DFT results

Compound & Space group & Theory & Result \\
\hline
orthorhombic RhPS & Pca2$_1$ & r2SCAN & index of refraction for a-polarized light 3.902; n (E ∥ b) 3.887; n$_c$ 3.904 \\
SrCaHf2O6 & Imm2 & r2SCAN & index of refraction for a-polarized light 2.015; n (E ∥ b) 2.018; n$_c$ 2.025 \\
Sr6Y2Al4O15 & C2 & r2SCAN & n (E ∥ b) 1.798; n for E ∥ (θ = 35° from z, φ = 0° from x) 1.809; n for E ∥ (θ = 55° from z, φ = 180° from x) 1.817 \\
orthorhombic Na$_2$ZnSi$_2$O$_6$ & Fdd2 & r2SCAN & index of refraction for a-polarized light 1.581; n (E ∥ b) 1.579; n$_c$ 1.586 \\